Calculations on an O atom (bonded to 2 In and 1 Ga; 3.57 Å from the defect) at an O vacancy (charge 0; the missing O was bonded to 1 In, 1 Ga and 1 Zn; nearest metals In at 1.7 Å, Ga at 1.7 Å, Zn at 2.4 Å, Ga at 3.0 Å and Zn at 3.7 Å) in a-InGaZnO4 at a low density of 4.75 g/cm³ with r2SCAN (remark: such values missed their lab check; a learned potential made the glass) yield a ¹⁷O quadrupole coupling C_Q (eQV_zz/h) of 5.89 MHz and a η (EFG) of 0.20.